Simulation summary

Within r²SCAN, a nitrogen-on-carbon substitution (NC) in hexagonal Y$_2$Ca$_2$CAs$_2$ (P$\bar{6}$m2) (1 out of 4) (remark: doubtful: the average over energy may be far from the value at the Fermi level itself, and can even change the other way) is found to have a D(E) averaged from about 0.4 eV below to about 0.4 eV above E$_F$ of 0.154 states/eV per atom.
A neutral copper antisite on the strontium site (CuSr) in tetragonal SrCaCu$_2$O$_4$ (strontium calcium copper oxide) (I4/mmm) (calculated in a cell of 32 atoms) was studied in GGA-PBE (remark: doubtful), where its D(E) averaged from about 0.4 eV below to about 0.4 eV above E$_F$ equals 0.357 states/eV per atom.